Simulation summary

Within r2SCAN+rVV10 with HSE06 band edges, BiAlO3(11-20) with a BaSrTi2O6(100) [perovskite (110)] overlayer is found to have a VBM of BaSrTi2O6 relative to BiAlO3 of -0.11 eV.
Within r2SCAN with HSE06 band edges, the TiB/GaP(100) contact (remark: this method failed its lab check) is found to have an electron barrier height of 1.02 eV and a hole barrier height of 1.21 eV.
Within r2SCAN+rVV10, CaF2(110) (fluorite structure) covered by In(101) is found to have an interfacial separation of 2.85 Å.
Within DFT (r2SCAN), the RhO2/CdS(0001) contact is found to have a specific interfacial energy of -0.11 J/m^2.
Within r2SCAN+rVV10, a film of hexagonal GaN(11-20) on Ba4Sb2O(001) is found to have an interface separation energy of 0.93 J/m^2, a minimum distance across the interface d_min of 2.74 Å and an interface dipole barrier of 0.83 eV.
Within r2SCAN+rVV10 with HSE06 band edges, P63/mmc Dy(10-11) on F-43m InSb(110) (remark: this method failed a lab check: a barrier's change between two metals on one substrate; 4f levels left out) is found to have an electron barrier height of -0.29 eV and a hole barrier height of 0.38 eV.
the PdTe/Si(110) contact was studied in DFT (r2SCAN), where its specific interfacial energy equals 0.59 J/m^2.
the Ag/InGaAs2(001) contact was studied in r2SCAN with HSE06 band edges (remark: this method failed a lab check: a barrier's change between two contacts on one III–V crystal; this method failed a lab check: a barrier's change between two nitrides or other such compounds on Si or Ge), where its electron barrier height equals 0.06 eV and its hole barrier height equals 0.46 eV.
Within r2SCAN with hybrid band edges, the Zr0.6Al0.4O1.8/monolayer MoS2 heterojunction (remark: a learned potential made the glass; this method failed its lab check) is found to have an electron tunneling barrier of 2.16 eV and a hole tunneling barrier of 1.831 eV.
the Pd2Si/Cd2SeTe(001) contact was studied in r2SCAN with HSE06 band edges (remark: this method failed a lab check: a barrier's change between two contacts on one III–V crystal; this method failed a lab check: a barrier's change between two nitrides or other such compounds on Si or Ge), where its electron barrier height equals 0.04 eV and its hole barrier height equals 1.05 eV.
Sr-terminated SrZrO3(101) (orthorhombic perovskite structure) covered by Pt(001) was studied in r2SCAN+rVV10 (remark: this method failed a lab check: a work of adhesion's change between two substrates), where its work of interfacial separation per unit area equals 1.54 J/m^2, its work of adhesion (limited to the metal's work of cohesion) equals 1.54 J/m^2 and its equilibrium contact angle equals 113 °.
the ErZn12/GaN(10-10) contact was studied in DFT (r2SCAN), where its specific interfacial energy equals 1.13 J/m^2.
Sc in place of Ni at the interface of NiSi2(001) on Si(001) (1.69×10¹⁴ per cm²) was studied in hybrid DFT (HSE06) (remark: another sort of site lies lower; a lone dopant may differ; an idealized interface; the same calculation in r2SCAN failed its lab check), where its dopant energy at the interface relative to that in bulk NiSi2 equals -1.95 eV.
cubic LaAlO3(110) contacted by LaMg(110) was studied in r2SCAN+rVV10 with HSE06 band edges (remark: this method failed a lab check: a barrier's change between two metals on one substrate), where its electron barrier height equals 0.49 eV and its hole barrier height equals 4.38 eV.
Within DFT (r2SCAN), the PtIn2/3C-SiC(100) contact is found to have a specific interfacial energy of 0.81 J/m^2.
Within a dielectric-dependent hybrid + SOC, a PbTiO3/SrSnxTi1−xO3 (x = 0.5) heterostructure (substrate: SrTiO3(001)) is found to have a VBM of PbTiO3 relative to SrSn0.5Ti0.5O3 of 1.518 eV, a calculated band gap E_g of PbTiO3 of 2.410 eV and a calculated band gap E_g of SrSn0.5Ti0.5O3 of 5.305 eV.
Pmn21 Cu2ZnSiS4(110) on Fm-3m SnF3(100) was studied in r2SCAN+rVV10 with HSE06 band edges, where its VBM of Cu2ZnSiS4 relative to SnF3 equals 2.45 eV and its CBM of Cu2ZnSiS4 relative to SnF3 equals 1.18 eV.
PbSnO3/BaTiO3 on PrScO3(001) was studied in a dielectric-dependent hybrid + SOC, where its VBM of PbSnO3 relative to BaTiO3 equals 0.300 eV, its calculated band gap E_g of PbSnO3 equals 3.028 eV and its calculated band gap E_g of BaTiO3 equals 3.127 eV.
the Pt3Pb/SiGe(100) contact was studied in r2SCAN with HSE06 band edges (remark: this method failed its lab check), where its electron barrier height equals 0.76 eV and its hole barrier height equals 0.27 eV.
substitutional Sb on the N site at the AlN/GaN(0001) interface (areal density 2.85 × 10¹⁴ cm⁻²) was studied in DFT (r2SCAN), where its dopant energy at the interface relative to that in bulk GaN equals 0.00 eV, its dopant energy at the interface relative to that in bulk AlN equals -2.08 eV and its dopant energy in bulk AlN relative to bulk GaN equals 2.08 eV.
amorphous Mg0.8Si0.2O1.2 on 4H-SiC was studied in r2SCAN with hybrid band edges (remark: a learned potential made the glass), where its hole tunneling barrier equals 3.097 eV.
Within r2SCAN with HSE06 band edges, the Al2O3–crystalline Sc interface, with 4.5 interfacial O atoms per nm² (remark: a learned potential made the glass; doubtful) is found to have a hole barrier height of 5.153 eV.
Within DFT (r2SCAN), the SiO2–YZr interface (remark: a learned potential made the glass) is found to have an effective work function of 3.130 eV, a separated-electrode WF of 2.794 eV and an ideal work of separation with unrelaxed surfaces of 2.597 J/m^2.
the Zr0.9Al0.1O1.19N0.51/GaN heterojunction was studied in DFT (r2SCAN) (remark: a learned potential made the glass), where its density ρ of the insulating film equals 5.181 g/cm3 and its high-frequency dielectric constant of the insulator equals 5.346.